Computed values

GGA-PBEsol gives CoCu [Pm-3m, cubic] (cell parameters taken from CoPd) a net magnetic moment μ of 0.83 μB/atom.
Experiment gives BiFeO3 (perovskite) a saturation moment per atom of 0.01 μB (in a saturating field, 5 K, weak ferromagnetism of canted antiferromagnet, epitaxial film, SQUID magnetometry). TPSS predicts that BiFeO₃ [R3m, rhombohedral] has a net magnetic moment μ of 0.96 μB/atom.
GGA-PBEsol predicts that MnTe [P63/mmc] (at 0.5 GPa) has a net magnetic moment μ of 0.00 μB/atom.
GGA-PBE gives Mo₃CrN₄ [P2/m, monoclinic] a net magnetic moment μ of 0.02 μB/atom.